First-principles data

crystal & system & theory & remark & result \\
\hline
α-cristobalite SiO2(101) slab bearing 4.9 single silanols (≡Si-OH) per square nanometer of surface & band of the O-H stretch of OH bonded to Hf and Si (one mode per cell) at the reacting site after the step Hf-O-H* + ZnEt2 → Hf-O-ZnEt* + C2H6 (earlier: HfCl4 binds at O-H and loses Cl as HCl, then H2O replaces the grafted group's Cl with OH, releasing HCl (three times)), computational cell 1.6 nm² in area & r²SCAN+rVV10 & the product may have lower forms & mean length of the stretching bonds 0.971 Å; Cartesian force constant between the bond's two atoms (along the bond) 45.5 eV/Å² \\
the gas-phase dissociative electron attachment e⁻ + CrO2(OEt)2 → CrO(OEt)2⁻ + O & - & B2GP-PLYP-D3(BJ)//ωB97X-D3(BJ) & not checked against measurements; the double hybrid and the other functionals disagree & thermochemical threshold energy at 0 K 4.88 eV \\
the reaction Ti(C6H6)2* → Ti(cyclo[CCHCHCHCHCH])(C6H6)* + H* on Si/Ti-terminated C54-TiSi2(131) (axes a < b < c) & - & harmonic transition-state theory on rev-vdW-DF2 & this method missed its lab check on barriers; the barrier may be too low, as DFT didn't follow the whole path & log10 of the forward rate constant in s⁻¹ (200 °C) 7.1; log10 of the forward rate constant in s⁻¹ (300 °C) 7.8; log10 of the forward rate constant in s⁻¹ (400 °C) 8.4; log10 of the backward rate constant in s⁻¹ (300 °C, per site at unit coverages) -6.1; log10 of the reaction probability per collision from the gas (300 °C) 0.0 \\
otherwise unpassivated Si(001)-2×1 surface & band of the Si-H stretch of SiH bonded to two Ge and Si (one mode per cell) at the reacting site after the step SiH2* → SiH* + H* (bridging neighbouring atoms of two dimers in one row (Ge and Ge)), computational cell 2.4 nm² in area & rev-vdW-DF2 & the product may have lower forms & harmonic wavenumber 1986 cm-1 \\